{"formula": "ZnGeHfSnO6", "sg": "R3", "xc": "PBE", "remark": "doubtful: it includes the strain energy of another functional's geometry", "energy of mixing from ZnGeSn2O6 and ZnGeHf2O6 in the R3 structure [meV/atom]": 5.252}